Computed values

r²SCAN on HSE06 geometries run on monoclinic ZrO2 (P21/c), Ir on Zr's site, charge -2, spin 1/2, about C1 symmetry, nucleus: Zr with 7 O at 2.03 to 2.29 Å, 3.81 Å from the atom with the most spin (remark: not checked against measurements; this charge is never the stable one) finished: quadrupole interaction constant eQV_zz/h for zirconium-91 = -25.9 MHz
PBEsol run on OH-terminated α-cristobalite SiO₂(101) with 4.9 single Si-OH groups per nm², band of the bend of OH bonded to Si (the higher in wavenumber of 2 such; one mode per cell) at the reacting site after the step O-H* + SiMe3(OMe) → O-SiMe2(OMe)* + CH4, supercell cross-section 1.6 nm² (remark: such values missed their lab check in r2SCAN+rVV10; the product may have lower forms) finished: harmonic wavenumber = 1077 cm⁻¹